We ran DD-RSH-CAM on interstitial P in anatase TiO2 (I41/amd) (remark: this charge state isn't settled) and found that its distance from the P atom to its nearest neighbour, O (charge +5) is 1.56 Å and its distance from the P atom to its nearest neighbour, O (charge +4) is 1.56 Å.

We ran DD-RSH-CAM on a P_{O} center in α-quartz silica (remark: this charge state isn't settled) and found that its distance from the P atom to its nearest neighbour, O (charge +1) is 1.81 Å, its displacement of the P atom from the lattice site (charge +1) is 1.16 Å, its distance from the P atom to its nearest neighbour, Si (charge 0) is 2.16 Å, its displacement of the P atom from the lattice site (charge 0) is 0.77 Å, its distance from the P atom to its nearest neighbour, Si (charge -1) is 2.09 Å and its displacement of the P atom from the lattice site (charge -1) is 0.80 Å.

We ran HSE06 on a P_{i} center in HZO (P2_1) (alloy with ordered site occupancies) and found that its distance from the P atom to its nearest neighbour, O (charge +5) is 1.68 Å, its distance from the P atom to its nearest neighbour, O (charge +3) is 1.57 Å, its distance from the P atom to its nearest neighbour, O (charge +1) is 1.65 Å and its distance from the P atom to its nearest neighbour, O (charge -1) is 1.69 Å.

When a P_{O} center in α-alumina is calculated with r²SCAN, the distance from the P atom to its nearest neighbour, O (charge +3) is 1.67 Å, the displacement of the P atom from the lattice site (charge +3) is 1.32 Å, the distance from the P atom to its nearest neighbour, O (charge +1) is 1.85 Å, the displacement of the P atom from the lattice site (charge +1) is 0.38 Å, the distance from the P atom to its nearest neighbour, Al (charge 0) is 2.09 Å and the displacement of the P atom from the lattice site (charge 0) is 0.18 Å.

When a P_{Y} center in C-type yttrium oxide (Wyckoff position 24d, coordinated by 6 O at an average distance of 2.28 Å) is calculated with r²SCAN, the distance from the P atom to its nearest neighbour, O (charge +2) is 1.57 Å, the displacement of the P atom from the lattice site (charge +2) is 0.43 Å, the distance from the P atom to its nearest neighbour, O (charge 0) is 1.67 Å and the displacement of the P atom from the lattice site (charge 0) is 0.45 Å.

When a P_{O} center in α-gallium oxide is calculated with r²SCAN, the distance from the P atom to its nearest neighbour, O (charge +3) is 1.64 Å, the displacement of the P atom from the lattice site (charge +3) is 1.30 Å, the distance from the P atom to its nearest neighbour, O (charge +1) is 1.72 Å, the displacement of the P atom from the lattice site (charge +1) is 0.84 Å, the distance from the P atom to its nearest neighbour, Ga (charge -1) is 2.14 Å and the displacement of the P atom from the lattice site (charge -1) is 0.08 Å.

When a P_{O} center in B-tantalum pentoxide (8f Wyckoff site, 2 Ta neighbours, mean distance 1.92 Å) is calculated with DD-RSH-CAM, the distance from the P atom to its nearest neighbour, O (charge +7) is 1.52 Å, the displacement of the P atom from the lattice site (charge +7) is 1.91 Å, the distance from the P atom to its nearest neighbour, O (charge +5) is 1.54 Å, the displacement of the P atom from the lattice site (charge +5) is 1.53 Å, the distance from the P atom to its nearest neighbour, O (charge +3) is 1.59 Å and the displacement of the P atom from the lattice site (charge +3) is 1.41 Å.

When a P_{O} center in trigonal yttrium oxyfluoride is calculated with r²SCAN, the distance from the P atom to its nearest neighbour, O (charge +5) is 1.57 Å, the displacement of the P atom from the lattice site (charge +5) is 0.78 Å, the distance from the P atom to its nearest neighbour, O (charge +3) is 1.66 Å, the displacement of the P atom from the lattice site (charge +3) is 0.71 Å, the distance from the P atom to its nearest neighbour, O (charge +1) is 1.80 Å and the displacement of the P atom from the lattice site (charge +1) is 0.51 Å.